First-principles data

HSE06 ΔSCF on r2SCAN+rVV10 geometries run on α-cristobalite SiO2 (101) with silanol number αOH = 4.9 nm⁻² (single silanols), C atom (in a molecule with no bond to the surface; bonded to H and 2 C; one of 5 alike) of intact adsorbed SiPh(OMe)3, adsorbed at a surface density of 0.61 × 10¹⁴ per cm² (remark: its lab check passed, but had no case like this) finished: C 1s core-level binding energy (CLBE, from the surface's pre-adsorption vacuum level, aligned to one measured peak) = 291.03 eV